In-Ga-Zn oxide (amorphous, 2:1:2 metal atomic ratio), hydroxyl's O at an O vacancy holding two H (charge +2) / r2SCAN ΔSCF (remark: a learned potential made the glass; some sites aren't minima in HSE06; some sites include a lasting rearrangement of the glass) / scatter (1σ) of the core-level O 1s binding-energy shift (over 7 sites) 0.30 eV